formula  symmetry  theory  interband part of Im ε(ω) at a photon energy of 3 eV  interband part of Im ε(ω) at a photon energy of 5 eV
orthorhombic AgCa₆Ga₅  Cmmm, No. 65  r²SCAN  7.4  4.8